formula  symmetry  functional  result
shandite-type Rh3Pb2S2  -  anisotropic Eliashberg theory in PBEsol  anisotropic Eliashberg Tc 0.5 K
BiScO4  I4_1md, tetragonal  DFT (r2SCAN)  density 6.79 g/cm^3; energy relative to the most stable decomposition products 40 meV atom⁻¹; cohesive energy Ec 5.07 eV/atom